Calculated properties

HSE predicts that monoclinic ZnSnPb₂Se₄ [Pm, No. 6] (in the unit cell of Pb₂SnZnS₄) has an onset of strong absorption (10 per μm) of 2.267 eV, a reflectance at 589 nm of 31.93 %, a refractive index at 589 nm of 3.578, an extinction coefficient at 589 nm of 0.256, a refractive index at 193 nm of 1.544 and an extinction coefficient at 193 nm of 2.107.